Calculated properties

TaNb3PN3 in Cm by PET-OMAD-S (machine-learned potential) => isotropic shear modulus μ (Hill approximation) 159.1 GPa, Hill-averaged Young's modulus 398.1 GPa, highest zone-center phonon frequency of the computed cell 542.4 cm^-1, mixing energy relative to TaNb3P4 and TaNb3N4 in the Cm structure 166.1 meV/atom, polycrystalline Poisson's ratio ν (Hill average) 0.251, polycrystalline P-wave velocity 7.176 km s⁻¹
Sc2HfN2 in No. 166 by r²SCAN (remark: doubtful) => ωp (basal plane) 3.222 eV, out-of-plane (c-axis) ρλ product 29.76 10⁻¹⁶ Ω m²
CaAg2P in No. 8 by HISS => minimum optical phonon frequency ω_min at the Γ point (imaginary modes negative) 55.64 cm^-1
Ca4ZnSe5 in No. 166 by MACE-MPA-0 (machine-learned potential) (remark: without LO-TO splitting) => highest-frequency Γ mode without LO–TO splitting 257 cm^-1